Calculated properties

Co4Zr3Si4 [I4/mmm] by DFT (r2SCAN) => mass per unit volume 6.63 g/cm³, E_compound − E_competing phases 17 meV/atom, cohesive energy per atom 5.73 eV/atom, DOS at the Fermi level 0.58 per eV per atom
In2P3N7 [P-42_1m] by DFT (r2SCAN) => mass per unit volume 5.36 g/cm³, E_compound − E_competing phases 25 meV/atom, cohesive energy per atom 4.46 eV/atom
TiHf5C4 [C2/m] by DFT (r2SCAN) => mass per unit volume 11.42 g/cm³, E_compound − E_competing phases 104 meV/atom, cohesive energy per atom 7.52 eV/atom, DOS at the Fermi level 0.52 per eV per atom
NASICON-type NaSn2P3O12 [R-3] by r2SCAN+rVV10 => mass per unit volume 3.89 g/cm³, E_compound − E_competing phases -30 meV/atom, cohesive energy per atom 5.25 eV/atom